Computed values

[PBEsol] trigonal CaMg2Bi2 (space group P-3m1): Voigt–Reuss–Hill shear modulus = 24.02 GPa, Hill-averaged Young's modulus = 59.59 GPa, C11 = 72.64 GPa, C12 = 26.23 GPa, C13 = 21.38 GPa
[r2SCAN] cubic LiScAuSn (space group F-43m): formation energy = -0.55 eV atom⁻¹
[PBEsol] monoclinic Ge11Si3 (space group Cm): formation energy = 0.01 eV atom⁻¹
[SevenNet-l3i5 (machine-learned potential)] tetragonal InAlO3 (space group I4/mcm): frequency of the lowest Γ-point optical mode (negative values denote imaginary frequencies) = -261.9 cm^-1
[PBEsol] rhombohedral Ba2Zr2Ti3O12 (space group R-3): cell volume per atom = 12.6 Å³/atom
[SevenNet-0 (machine-learned potential)] trigonal PdZr3Ni2Si3 (space group P3m1) (remark: without LO-TO splitting): ω_max(Γ) = 359 cm^-1
[LDA] ReAu2Cl6 (space group R-3) (remark: not the ground state; doubtful): formation energy = -0.61 eV atom⁻¹
[r2SCAN+D3(BJ)] rhombohedral In3GaO6 (space group R3), +1.2% biaxial strain in the (0001) plane: strain energy per atom = 4.019 meV atom⁻¹, mean in-plane stress (negative in compression) = 4.451 GPa
[PET-OMAD-S (machine-learned potential)] GaAlO3 (space group R32), at 2.5 GPa: frequency of the lowest Γ-point optical mode (negative values denote imaginary frequencies) = 192.5 cm^-1
[PET-MAD-S 1.6 (machine-learned potential)] hexagonal Zn2SSe (space group P63mc): formation energy = -0.93 eV atom⁻¹
[PBEsol] monoclinic Fe2Co2BC (space group Pm), -3% uniaxial strain along [100]: density of states N(E) averaged over approximately EF ± 0.2 eV = 0.836 states/eV per atom, spin polarization near the Fermi level = -54.53 %, max. atomic spin moment ms = 1.750 μ_B, strain energy per atom = 4.197 meV atom⁻¹, uniaxial tensile stress (negative in compression) = -4.803 GPa
[LDA] rhombohedral ScBiFe2O6 (space group R3), spins ferromagnetic: total magnetic moment per atom = 0.60 Bohr magnetons per atom
[PBE] monoclinic SiGe2N4 (space group P21/m): cell volume per atom = 12.0 Å³/atom
[r2SCAN] monoclinic hafnium zirconate (HfZrO4) (space group Pc), -1.6% biaxial strain in the (001) plane: conduction-band effective mass = 1.69 m_0
[PBE] rhombohedral Li4PCl (space group R-3m): formation energy = -0.99 eV atom⁻¹
[PBEsol] Nb2S3Se, nanosheet, +4.8% biaxial strain in its plane: nearest-neighbor distance averaged over all atoms = 2.513 Å, geometric thickness (center to center of the outermost atoms) = 3.176 Å, minimum first-shell distance around Se = 2.648 Å, longest Se–X distance (X = first-shell neighbor) = 2.652 Å
[PBE] W6Ir5Pt (space group Pmm2), at 2.5 GPa: cell volume per atom = 15.0 Å³/atom
[PBEsol] cubic potassium cadmium trifluoride, at 6 GPa: conduction-band effective mass = 0.45 m_0
[rev-vdW-DF2] orthorhombic Nb2Se5 (space group Pmmn): theoretical electronic band gap = 0.00 eV
[PBEsol] PbSrHf2O6 (space group P4/mmm) (remark: without LO-TO splitting): ω_max(Γ) = 789 cm^-1
[PBE] trigonal HfZr2CN2 (space group P3m1), -1% biaxial strain in the (11-20) plane: cell parameter a = 3.248 Å, c lattice constant = 7.904 Å, crystal density = 9.144 g/cc, nearest-neighbor distance averaged over all atoms = 2.272 Å, minimum first-shell distance around Hf = 2.263 Å, longest Hf–X distance (X = first-shell neighbor) = 2.319 Å
[PBEsol] trigonal Ga4Al2N3P3 (space group P3m1), +1% biaxial strain in the (0001) plane: strain energy per atom = 2.052 meV atom⁻¹, mean in-plane stress (negative in compression) = 2.266 GPa
[GLLB-SC] In2GaAlSe6, nanosheet: hole eff. mass (directional harmonic avg.) = 0.512 m_0
[r2SCAN+rVV10] ZrTiCo2As2 (space group P-4m2): theoretical smallest direct gap = 1.501 eV
[PBE] cubic Ag2CoBi (space group Fm-3m): max. atomic spin moment ms = 1.480 μ_B
[PBEsol] BaSrTi2O6 (space group Cm), -1% uniaxial strain along [100]: cell parameter a = 5.539 Å, lattice parameter b = 5.572 Å, c lattice constant = 7.965 Å, crystal density = 5.630 g/cc, nearest-neighbor distance averaged over all atoms = 2.061 Å, minimum first-shell distance around Sr = 2.673 Å
[SevenNet-l3i5 (machine-learned potential)] orthorhombic CoAg2Cu (space group Ama2), +1% uniaxial strain along [010]: strain energy per atom = 0.247 meV atom⁻¹, uniaxial tensile stress (negative in compression) = 0.532 GPa
[PBE] trigonal NbSi2CGe2 (space group P3m1) (remark: doubtful): density of states N(E) averaged over approximately EF ± 0.2 eV = 0.380 states/eV per atom
[MACE-MPA-0 (machine-learned potential)] rhombohedral SnPbSTe (space group R3m): formation energy = -0.30 eV atom⁻¹
[GFN1-xTB (tight binding)] 2H-tungsten(IV) selenide, at 6 GPa: frequency of the lowest Γ-point optical mode (negative values denote imaginary frequencies) = 39.79 cm^-1
[PBEsol] monoclinic Mn2CoNi (space group P2/m), -2.4% biaxial strain in the (001) plane: cell volume per atom = 9.8 Å³/atom
[PET-OMat-S (machine-learned potential)] orthorhombic Ti2GaAl (space group Cmmm), +0.75% uniaxial strain along [010]: frequency of the lowest Γ-point optical mode (negative values denote imaginary frequencies) = 128.1 cm^-1